Task: estimate the PBEsol result for ordered Sn<sub>0.5</sub>Si<sub>0.5</sub>O<sub>2</sub> (space group Pnc2, #30).
Answer: elastic-constant Debye temperature T<sub>D</sub> 594.8 K

Q: What does SevenNet-0 (machine-learned potential) give for Ti<sub>2</sub>N<sub>2</sub>S (space group Cmc2<sub>1</sub>, #36)?
A: The elastic-constant Debye temperature T<sub>D</sub> is 282.7 K.

Q: What does PBEsol give for Mg3ZnS2O2 (space group Cmmm)?
A: The elastic-constant Debye temperature T<sub>D</sub> is 580.3 K.

Q: What does r2SCAN give for LuThAl<sub>6</sub> (space group P-6m2, #187)?
A: The elastic-constant Debye temperature T<sub>D</sub> is 353.6 K.

Q: What does PBE give for Zn<sub>3</sub>STe<sub>2</sub> (space group I-4m2, #119)?
A: The elastic-constant Debye temperature T<sub>D</sub> is 247.3 K.

Q: What does r2SCAN give for RuIr<sub>2</sub>NiAl<sub>4</sub> (space group Pmmm, #47)?
A: The elastic-constant Debye temperature T<sub>D</sub> is 495.7 K.

Task: estimate the r2SCAN result for zinc-blende Sn<sub>0.5</sub>Si<sub>0.5</sub>.
Answer: elastic-constant Debye temperature T<sub>D</sub> 332.7 K

Task: estimate the PBE result for ScAlO3 (space group R3c).
Answer: elastic-constant Debye temperature T<sub>D</sub> 764.5 K

Q: What does SevenNet-0+D3(BJ) (machine-learned potential) give for ScGa<sub>2</sub>AlO<sub>6</sub> (space group R3, #146)?
A: The elastic-constant Debye temperature T<sub>D</sub> is 633.2 K.

Task: estimate the MACE-MPA-0 (machine-learned potential) result for WTeO<sub>6</sub> (space group P2<sub>1</sub>, #4) (remark: doubtful).
Answer: elastic-constant Debye temperature T<sub>D</sub> 540.6 K

Q: What does PBEsol give for CuAu-ordered GaSb<sub>0.5</sub>As<sub>0.5</sub>?
A: The elastic-constant Debye temperature T<sub>D</sub> is 285.7 K.

Task: estimate the MACE-MPA-0 (machine-learned potential) result for Zr<sub>3</sub>VN<sub>4</sub> (space group Cmmm, #65).
Answer: elastic-constant Debye temperature T<sub>D</sub> 593.4 K

Q: What does Stillinger-Weber (force field) give for rhombohedral Cd6Hg2SeSTe6 (space group R3m, No. 160)?
A: The elastic-constant Debye temperature T<sub>D</sub> is 189.4 K.

Q: What does PBE give for MgCdZn<sub>2</sub>O<sub>4</sub> (space group P3m1, #156)?
A: The elastic-constant Debye temperature T<sub>D</sub> is 354.1 K.

Q: What does PET-OMAD-S (machine-learned potential) give for ordered Sn<sub>0.25</sub>Si<sub>0.25</sub>Ge<sub>0.5</sub> (space group P-4m2, #115)?
A: The elastic-constant Debye temperature T<sub>D</sub> is 276.0 K.

Task: estimate the PBE result for ordered Sc<sub>0.8</sub>In<sub>0.2</sub>N (space group I4/m, #87).
Answer: elastic-constant Debye temperature T<sub>D</sub> 732.8 K